Calculated properties

Al3GaB2As5P (Cm) | HSE03 (remark: doubtful: it includes the strain energy of another functional's geometry) | ΔE_mix vs. Cm GaAl3B2P6 and Cm GaAl3B2As6 20.96 meV per atom